First-principles data

PET-MAD-S 1.6 (machine-learned potential) predicts that LaGaTeSe in Pm has an energy of formation of -1.4 eV per atom.
PBEsol+D3(BJ) predicts that NaBSe<sub>2</sub> in I-42d has an energy of formation of -0.5 eV per atom.
LDA predicts that CuAl in Pm-3m (remark: doubtful: it includes the strain energy of another functional's geometry) has an energy of formation of -0.2 eV per atom. In experiments on CuAl (C2/m), the formation enthalpy is -9.8 kcal/mol (298 K).
MS0 predicts that Mn<sub>2</sub>Zr<sub>2</sub>CSn<sub>2</sub> in I4/mmm (remark: doubtful: it includes the strain energy of another functional's geometry) has an energy of formation of -0.4 eV per atom.
HSE predicts that strontium squarate in I4<sub>1</sub>/amd has an energy of formation of -1.2 eV per atom.
r²SCAN predicts that VNi<sub>3</sub> in P6<sub>3</sub>/mmc has an energy of formation of -0.2 eV per atom.
AM05 predicts that ZnInPTe in R3m (remark: doubtful: it includes the strain energy of another functional's geometry) has an energy of formation of -0.3 eV per atom.
optB86b-vdW predicts that Co<sub>4</sub>CuIn<sub>5</sub> in P4/mmm (remark: doubtful: it includes the strain energy of another functional's geometry) has an energy of formation of 0.1 eV per atom.
r2SCAN-L predicts that TiCu4Cd in F-43m has an energy of formation of 0.0 eV per atom.
AM05 predicts that BaCrSe<sub>3</sub> in Pm-3m (remark: not the ground state) has an energy of formation of -0.9 eV per atom.
r2SCAN+D3(BJ) gives CBrN in Imm2 an energy of formation of 0.4 eV per atom. Measurements on CBrN (Pmmn) find a formation enthalpy of 32.5 kcal/mol (298 K, alkaline hydrolysis calorimetry).
RPA@r2SCAN predicts that AsSBr in P-1 (remark: doubtful: it includes the strain energy of another functional's geometry) has an energy of formation of -0.3 eV per atom.